1. ScPdNiGa in F-43m, (110) surface, 8.7 Å film: HSE06 mean density of states in a window of roughly ±0.2 eV centred on EF 0.437 states/eV per atom
2. Ag8Sn in I4/mmm: r2SCAN+SOC (remark: doubtful) mean density of states in a window of roughly ±0.2 eV centred on EF 0.221 states/eV per atom
3. Ir3Rh3Pt in R-3, (0001) surface, 8.8 Å film: HSE06 mean density of states in a window of roughly ±0.2 eV centred on EF 0.816 states/eV per atom
4. Y6In2N in Fm-3m, (111) surface, 5.5 Å film: HSE06 mean density of states in a window of roughly ±0.2 eV centred on EF 1.069 states/eV per atom
5. SrRhSn in P4/nmm, (100) surface, 13.4 Å film: r²SCAN mean density of states in a window of roughly ±0.2 eV centred on EF 0.599 states/eV per atom
6. CrPt5 in P4/mmm, (110) surface, 3.8 Å film: MS1 mean density of states in a window of roughly ±0.2 eV centred on EF 1.299 states/eV per atom, spin polarization near the Fermi level -1.09 %, largest local magnetic moment (spin contribution) 1.400 μ_B
7. YbAu3 in Pmmn, (001) surface, 10.4 Å film: GGA-PBEsol (remark: doubtful) mean density of states in a window of roughly ±0.2 eV centred on EF 2.606 states/eV per atom
8. SrSn2Ge2 in P-3m1: MS0 mean density of states in a window of roughly ±0.2 eV centred on EF 0.256 states/eV per atom
9. TiVC in I41md, (110) surface, 8.5 Å film: mBEEF mean density of states in a window of roughly ±0.2 eV centred on EF 0.743 states/eV per atom
10. In5Ge, (010)-oriented slab, about 8 Å thick: SG4 mean density of states in a window of roughly ±0.2 eV centred on EF 0.473 states/eV per atom
11. YCu2Si2 in I4/mmm, (100) surface, 3.9 Å film: r2SCAN+SOC mean density of states in a window of roughly ±0.2 eV centred on EF 0.334 states/eV per atom
12. Ru2RhAl3 in P-3m1, (10-10) surface, 10.9 Å film: r²SCAN mean density of states in a window of roughly ±0.2 eV centred on EF 0.525 states/eV per atom
13. HfTi3Bi2P2 in P3m1, (11-20) surface, 3.7 Å film: r²SCAN mean density of states in a window of roughly ±0.2 eV centred on EF 0.674 states/eV per atom
14. YAg2Al2 in P4/nmm, (110) surface, 4.2 Å film: N12 (remark: doubtful) mean density of states in a window of roughly ±0.2 eV centred on EF 0.909 states/eV per atom
15. RuCo5Ni in R3m, (11-20) surface, 3.8 Å film: GGA-PBEsol mean density of states in a window of roughly ±0.2 eV centred on EF 1.564 states/eV per atom, spin polarization near the Fermi level -60.18 %, largest local magnetic moment (spin contribution) 1.937 μ_B
16. Pd4Ni in I4/mmm, (001) surface, 9.3 Å film: GGA-PBEsol (remark: doubtful: two programs disagree under PBEsol) mean density of states in a window of roughly ±0.2 eV centred on EF 1.600 states/eV per atom, largest local magnetic moment (spin contribution) 0.899 μ_B